First-principles data

Lutetium substituting for strontium (Lu(Sr)) in CuSrSb (P63/mmc, No. 194) (25% Lu) was studied in HSE06, where its density of states within about 0.4 eV of the Fermi energy equals 0.283 states/eV per atom.
Within PET-OMat-S (machine-learned potential), arsenic substituting for sulfur (As(S)) (next to 1 Hf and 2 Zr) in a sheet of TaZrHfS6 (1 in 18) is found to have a substitution energy of 2.08 eV.
Within r²SCAN, ZnCd3S3Te (P3m1, No. 156) is found to have a unit-cell edge length a of 4.178 Å and a unit cell dimension c of 13.82 Å.
Within HSE06, Ca substituting for Mg in MgZn3Ga2 (Immm) (1 in 6) is found to have a substitution energy of -0.96 eV.